Calculated properties

[r²SCAN] PtNiGeSi in P21/m: density of states within about 0.2 eV of the Fermi level = 0.346 states/eV per atom
[r²SCAN] SnSrP in P4/nmm, #129, (100) surface, 8.6 Å thick film: density of states within about 0.2 eV of the Fermi level = 0.328 states/eV per atom
[vdW-DF] Ag in Fm-3m: density of states within about 0.2 eV of the Fermi level = 0.278 states/eV per atom, mean Fermi velocity = 14.25 10⁵ m/s
[r²SCAN+rVV10] NiAs-type CrSb in P6_3/mmc, #194, (10-10) surface, 10.3 Å thick film: density of states within about 0.2 eV of the Fermi level = 0.313 states/eV per atom, spin polarisation near the Fermi level = 69.76 %, largest spin moment on one atom = 3.421 μB
[GGA-PBEsol] PdIr2 in I4/mmm, #139, (100) surface, 4.1 Å thick film: density of states within about 0.2 eV of the Fermi level = 1.879 states/eV per atom
[GGA-PBE] MnP-type NiSi, (001) surface, 5.5 Å thick film: density of states within about 0.2 eV of the Fermi level = 0.567 states/eV per atom
[GGA-PBEsol] NiS in Fm-3m, #225, (001) surface, 14.0 Å thick film: density of states within about 0.2 eV of the Fermi level = 0.792 states/eV per atom
[GGA-PBEsol] hexagonal NbSi2, (0001) surface, 11.0 Å thick film: density of states within about 0.2 eV of the Fermi level = 0.752 states/eV per atom
[r²SCAN+D3(BJ)-ATM] MoNbSe4 in Pmma, #51, two-dimensional (2D) nanosheet, number of layers: 3: density of states within about 0.2 eV of the Fermi level = 0.549 states/eV per atom
[r²SCAN+rVV10] HfSeTe in P3m1, #156, two-dimensional (2D) nanosheet, number of layers: 2: density of states within about 0.2 eV of the Fermi level = 0.143 states/eV per atom
[GGA-PBE] PdCo3Ge4 in C2/m, #12, (100) surface, 11.6 Å thick film: density of states within about 0.2 eV of the Fermi level = 0.743 states/eV per atom
[RPBE] Zr2Si in I4/mcm, (101) surface, 8.2 Å film: density of states within about 0.2 eV of the Fermi level = 0.840 states/eV per atom
[WC] Ru in Fm-3m, (111) surface, 6.6 Å film: density of states within about 0.2 eV of the Fermi level = 0.996 states/eV per atom
[PW91] TiSi, (100) film, about 7 Å thick, with Zr for the outermost Ti: density of states within about 0.2 eV of the Fermi level = 0.584 states/eV per atom
[PBE+D3(BJ)] Au in Im-3m, #229, (110) surface, 4.6 Å thick film: density of states within about 0.2 eV of the Fermi level = 0.312 states/eV per atom
[GGA-PBEsol] CrZr4N5 in Immm, #71, (010) surface, 9.0 Å thick film: density of states within about 0.2 eV of the Fermi level = 0.313 states/eV per atom, spin polarisation near the Fermi level = -33.67 %, largest spin moment on one atom = 2.583 μB
[GGA-PBEsol] SnGaAg2 in P-6m2, #187: density of states within about 0.2 eV of the Fermi level = 0.371 states/eV per atom
[GGA-PBEsol] WNb in Cmme, #67, (010) surface, 6.9 Å thick film: density of states within about 0.2 eV of the Fermi level = 0.990 states/eV per atom
[GGA-PBE] Zr3Cd, (111) film, about 8 Å thick: density of states within about 0.2 eV of the Fermi level = 1.487 states/eV per atom
[GGA-PBEsol] fcc NiH, (001) surface, 11.2 Å thick film (remark: doubtful): density of states within about 0.2 eV of the Fermi level = 0.490 states/eV per atom
[GGA-PBEsol] rocksalt NbC in Fm-3m, #225, (001) surface, 13.3 Å thick film: density of states within about 0.2 eV of the Fermi level = 0.333 states/eV per atom
[GGA-PBEsol] fcc Pt, (111) surface, 11.5 Å thick film: density of states within about 0.2 eV of the Fermi level = 2.084 states/eV per atom
[r²SCAN] ThPd2Si2 in I4/mmm: density of states within about 0.2 eV of the Fermi level = 0.421 states/eV per atom
[r²SCAN+SOC] beta-Sn: density of states within about 0.2 eV of the Fermi level = 0.410 states/eV per atom, mean Fermi velocity = 13.73 10⁵ m/s